r2SCAN predicts that the (100) surface of Mn5Ir (Cmmm) has a γ_surf of 1.96 J m-2.
r2SCAN predicts that ScTi2Ga4 (101) (I4/mmm, tetragonal) has a γ_surf of 1.46 J m-2.
r2SCAN predicts that Ti4VGe3 (10-12) (P-31m, trigonal) has a γ_surf of 1.92 J m-2.
r2SCAN predicts that Fe6Ge5 (20-1) (C2/m, monoclinic) has a γ_surf of 1.24 J m-2.
r2SCAN gives the (110) surface of LaPd2Al2 (P4/nmm) a γ_surf of 1.38 J m-2.
r2SCAN gives K2NaAlO3 (100) (C2/m, monoclinic) a γ_surf of 0.57 J m-2.
r2SCAN gives Cu2CdGeTe3Se (001) (Cm, monoclinic) a γ_surf of 0.31 J m-2.
LDA gives Mg3In (0001) (P6_3/mmc, hexagonal) a γ_surf of 0.59 J m-2.
r2SCAN gives Cs3NaPb4 (021) (Cmcm, orthorhombic) (remark: perhaps lowered by a distortion) a γ_surf of 0.18 J m-2.
r2SCAN+rVV10 predicts that GeI3 (10-11) (R-3, rhombohedral) has a γ_surf of 0.11 J m-2.
r2SCAN+rVV10 predicts that BaCdS2 (102) (Pnma, orthorhombic) has a γ_surf of 0.68 J m-2.
r2SCAN predicts that the (10-11) surface of CaAl2As2O7 (R32) has a γ_surf of 0.81 J m-2.
r2SCAN predicts that the (103) surface of ZnIn2SnP4 (I-42m) has a γ_surf of 0.85 J m-2.
r2SCAN gives CoPt3O6 (111) (Cmmm, orthorhombic) a γ_surf of 1.65 J m-2.
r2SCAN gives Li2NiGe2 (110) (P4/mbm, tetragonal) (NSP calculation) a γ_surf of 0.77 J m-2.
r2SCAN gives CsMgH3 (11-26) (R-3m, rhombohedral) a γ_surf of 0.33 J m-2.
r2SCAN predicts that the (100) surface of FeSi-type RuSi (P213) has a γ_surf of 2.27 J m-2.
r2SCAN gives MnAl3 (120) (P-1, triclinic) a γ_surf of 1.24 J m-2.
r2SCAN+rVV10 gives CsHS2O7 (010) (P-1, triclinic) a γ_surf of 0.20 J m-2.
r2SCAN gives TiIn (100) (P4/mmm, tetragonal) a γ_surf of 1.51 J m-2.
r2SCAN predicts that the (110) surface of Nd3Cu3Bi4 (I-43d) has a γ_surf of 0.97 J m-2.
r2SCAN gives CuAu-I-type Ga2SbAs (100) a γ_surf of 0.59 J m-2.
r2SCAN predicts that the (310) surface of CuCr2S4 (Fd-3m) has a γ_surf of 0.90 J m-2.
r2SCAN gives the (043) surface of ScGeTe4 (Cmc21) a γ_surf of 0.14 J m-2.